crystal	space group	case	functional	remark	result
zincblende HgSe	F-43m	(111)-plane biaxial strain: -1.2%	r2SCAN	-	strain energy 2.108 meV atom⁻¹; mean in-plane normal stress in the tension-positive convention -0.962 GPa
Ba2SrTi3O9	Cm	+0.5% biaxial strain in the (001) plane	PBE	-	strain energy 0.379 meV atom⁻¹; mean in-plane normal stress in the tension-positive convention 1.260 GPa
Al2ScN3	P6_3mc	[1-100], [11-20] shear strain component = +1.12%	PBEsol	-	strain energy 0.406 meV atom⁻¹; shear stress 1.001 GPa
fluorite-type Sn2Pt	-	(001)-plane biaxial strain: -2.4%	PET-OMat-S (machine-learned potential)	-	strain energy 7.480 meV atom⁻¹; mean in-plane normal stress in the tension-positive convention -2.340 GPa
Hf2ZrTiO8	P2	+2% biaxial strain in the (001) plane, other dimensions held	PET-MAD-S 1.6 (machine-learned potential)	-	strain energy 14.36 meV atom⁻¹; mean in-plane normal stress in the tension-positive convention 8.225 GPa
AlRbO2	Fd-3m	(111)-plane biaxial strain: +0.8%	PBEsol	-	strain energy 1.273 meV atom⁻¹; mean in-plane normal stress in the tension-positive convention 1.694 GPa
corundum-type In2O3	R-3c	+2% (0001) biaxial strain, out-of-plane dimension fixed	PBEsol	doubtful	strain energy 12.71 meV atom⁻¹
HfTi4CN4	R3m	(0001)-plane biaxial strain: -1.5%	PET-OMat-S (machine-learned potential)	-	strain energy 7.037 meV atom⁻¹; mean in-plane normal stress in the tension-positive convention -7.473 GPa
InScN2	R-3m	+2.4% (0001) biaxial strain, out-of-plane dimension fixed	PBE	-	strain energy 18.42 meV atom⁻¹; mean in-plane normal stress in the tension-positive convention 9.858 GPa
Zn4GeSi3N8	P-4	-0.8% biaxial strain in the (110) plane	PET-OMAD-S (machine-learned potential)	-	strain energy 1.713 meV atom⁻¹; mean in-plane normal stress in the tension-positive convention -3.291 GPa
Ca4Cd4As3PCl4	P-6m2	(0001)-plane biaxial strain: -0.5%	PBE	-	strain energy 0.651 meV atom⁻¹; mean in-plane normal stress in the tension-positive convention -0.565 GPa
MnZnTe2	Cm	-0.75% biaxial strain in the (010) plane	MACE-MPA-0 (machine-learned potential)	-	strain energy 0.754 meV atom⁻¹; mean in-plane normal stress in the tension-positive convention -0.512 GPa
Sn2CuAg5	Pm	[001], [010] shear strain component = +1.12%	PET-OMat-S (machine-learned potential)	-	strain energy 0.120 meV atom⁻¹; shear stress 0.193 GPa
MgGeN2	P3m1	(0001)-plane biaxial strain: +3%	RPBE	-	strain energy 17.62 meV atom⁻¹; mean in-plane normal stress in the tension-positive convention 6.807 GPa
InAl2GaPAs3	Pm	+1.5% biaxial strain in the (001) plane, other dimensions held	PBE	-	strain energy 5.071 meV atom⁻¹; mean in-plane normal stress in the tension-positive convention 2.163 GPa
PdCuNi2Co2	P3m1	uniaxially strained by -2% along [0001]	EAM (force field)	-	strain energy 3.544 meV atom⁻¹; tension-positive uniaxial stress -4.754 GPa
hexagonal MgCsCl3	P6_3/mmc	uniaxial ε_[0001] = +1.5%, ε_⊥ = 0	PET-MAD-S 1.6 (machine-learned potential)	-	strain energy 1.139 meV atom⁻¹; tension-positive uniaxial stress 0.855 GPa
MoTiS2Se2	P3m1	uniaxially strained by -1.5% along [1-100]	GFN1-xTB (tight binding)	doubtful: it relaxed to a cell whose proportions differ from the given one's by over 8%	strain energy 1.372 meV atom⁻¹; tension-positive uniaxial stress -1.652 GPa
ScSbSeTe2	R3m	(0001)-plane biaxial strain: -2%	LDA	-	strain energy 6.675 meV atom⁻¹; mean in-plane normal stress in the tension-positive convention -1.976 GPa
HfRhGe	P-62m	-1.5% biaxial strain in the (10-10) plane	PET-OMat-S (machine-learned potential)	-	strain energy 6.046 meV atom⁻¹; mean in-plane normal stress in the tension-positive convention -4.114 GPa
Pb3MgSnS5	I4mm	+3% biaxial strain in the (100) plane	SevenNet-l3i5 (machine-learned potential)	-	strain energy 8.800 meV atom⁻¹; mean in-plane normal stress in the tension-positive convention 1.626 GPa
Ga4Sb3As	P-43m	uniaxially strained by +1% along [001]	SevenNet-l3i5 (machine-learned potential)	-	strain energy 0.341 meV atom⁻¹; tension-positive uniaxial stress 0.394 GPa
InGa3Se3S	P3m1	+2% biaxial strain in the (0001) plane	PET-OMat-S+D3(BJ) (machine-learned potential)	-	strain energy 6.166 meV atom⁻¹; mean in-plane normal stress in the tension-positive convention 1.917 GPa
CrFeB8	P2/m	-1.2% biaxial strain in the (001) plane	MACE-MPA-0 (machine-learned potential)	-	strain energy 3.474 meV atom⁻¹; mean in-plane normal stress in the tension-positive convention -6.440 GPa
Zn9Cd	Amm2	(001)-plane biaxial strain: +1.5%	r2SCAN	doubtful	strain energy 2.513 meV atom⁻¹
B2 LiPd	-	+2% (001) biaxial strain, out-of-plane dimension fixed	PET-OMAD-S (machine-learned potential)	-	strain energy 5.250 meV atom⁻¹; mean in-plane normal stress in the tension-positive convention 3.146 GPa
Mg4STe3	P-4m2	+0.75% biaxial strain in the (001) plane	PBE	-	strain energy 0.381 meV atom⁻¹; mean in-plane normal stress in the tension-positive convention 0.264 GPa
Al2GaScLu4O12	R3	uniaxially strained by -1.2% along [1-100]	PBE	doubtful: it includes the strain energy of another functional's geometry	strain energy 3.267 meV atom⁻¹
tetradymite-type Sb2SeTe2	R-3m	(0001)-plane biaxial strain: +0.8%	PBE+D3(BJ)	-	strain energy 0.909 meV atom⁻¹; mean in-plane normal stress in the tension-positive convention 0.617 GPa
zincblende BP	F-43m	+2.25% (001) biaxial strain, out-of-plane dimension fixed	PET-OMat-S (machine-learned potential)	-	strain energy 13.41 meV atom⁻¹; mean in-plane normal stress in the tension-positive convention 7.829 GPa
Ta2AsP	Imm2	uniaxially strained by +2.25% along [100]	PET-MAD-S 1.6 (machine-learned potential)	-	strain energy 6.401 meV atom⁻¹; tension-positive uniaxial stress 5.557 GPa
ZnMg3O4	Pmm2	(010)-plane biaxial strain: +0.75%	rigid-ion Morse (force field)	-	strain energy 1.010 meV atom⁻¹; mean in-plane normal stress in the tension-positive convention 1.902 GPa